Simulation summary

WC gives Ag4Ge2S4TeSe (Cm) (remark: doubtful: it includes the strain energy of another functional's geometry) a mixing enthalpy with respect to Cmc21 Ag2GeS2Se and Cmc21 Ag2GeS2Te of 2.938 meV per atom.